First-principles data

| compound | space group | system | theory | E_surf [J m-2] |
|---|---|---|---|---|
| rock-salt PbPo(001) | - | 16.4 Å film | PET-MAD-S 1.6 (machine-learned potential) | 0.21 |
| orthorhombic ZnP₂(100) | Pna2₁, No. 33 | 13.8 Å film | DFT (r2SCAN) | 0.61 |
| tetragonal Rb₂AgBiCl₆(100) | I4/m, No. 87 | 3.7 Å film | r2SCAN+D3(BJ)-ATM | 0.34 |
| tetragonal NiAuIn₄(101) | P4/mmm, No. 123 | 3.7 Å film | r2SCAN+rVV10 | 0.92 |